First-principles data

Compound, Symmetry, Functional, Remark, Electron effective mass m* [mₑ]
ordered YSc0.5Ga0.5N2, "Pmmm, No. 47", r2SCAN+SOC, -, 0.23
ordered Mg0.75Hg0.25Se0.5Te0.5, "P3m1, No. 156", r²SCAN, -, 0.14
ordered Mg0.8Zn0.2Se, "I4/m, No. 87", LDA, -, 0.29
ordered Mg0.2Cd0.4Zn0.4Se, "Imm2, No. 44", GGA-PBEsol, -, 0.10
ordered Mo0.75W0.25O3, "P1, No. 1", HISS, -, 0.56
ordered InP0.5Sb0.5, "I-42d, No. 122", r²SCAN, -, 0.03
HfSnS4, "C2/c, No. 15", r²SCAN, -, 0.61
AcLaTl2Se4, "P2/m, No. 10", optB86b-vdW, doubtful, 1.19
ordered Ga0.8Al0.2P0.8As0.2, "I-4m2, No. 119", r2SCAN+rVV10, doubtful, 0.35
MgCdZnS3, "Cm, No. 8", r2SCAN+D3(BJ), -, 0.22
BeCdGe2P4, "I-4, No. 82", r2SCAN+D3(BJ), -, 0.27
LaIrH6, "R-3m, No. 166", GGA-PBEsol, -, 0.57
Hf2SnSiO8, I-4m2, revTPSS, -, 0.53
ordered MgS0.25Se0.25Te0.5, "P3m1, No. 156", r²SCAN, -, 0.24
Sr2AgAs, "R-3m, No. 166", GGA-PBEsol, -, 0.22
Pb2HgSn3Se6, "C2/m, No. 12", MN15-L, doubtful: the gap is so narrow that the bands may be inverted, 0.16
Na2LaO6I, "R-3, No. 148", r²SCAN, -, 0.80
KMgAuSe2, P2/c, HSE, -, 0.34
Be4Mg3Se2Te5, "R3m, No. 160", GGA-PBEsol, doubtful, 0.22
CsMgSbBr6, P312, r²SCAN, doubtful, 1.21
Ca3MgPSbI2, "Pm, No. 6", TM, -, 0.44
LiNbRhGa, "F-43m, No. 216", mBJ, -, 0.25
Li2CdSiTe4, "I-42m, No. 121", MS1, doubtful, 0.19
Sr2AuP, "R-3m, No. 166", r²SCAN, -, 0.27
Sr2LaAgF8, "I4/mmm, No. 139", r²SCAN, -, 0.62
ordered Na0.5Rb0.5LaTe2, "P2/m, No. 10", GGA-PBEsol, doubtful, 0.53
SrCa5O6, "C2/m, No. 12", r²SCAN, doubtful, 0.56
Ag2ZnCl4, "I-4, No. 82", WC, -, 0.46
ordered In0.25Al0.75As0.5Sb0.25P0.25, "Pm, No. 6", HSE, -, 0.15
SrLiBi, "P63/mmc, No. 194", LDA, -, 0.34
ordered AlP0.2As0.4Sb0.4, "Imm2, No. 44", HSE12s, -, 0.27
ordered AlI0.5Cl0.5Br2, "P1, No. 1", optB88-vdW, -, 0.87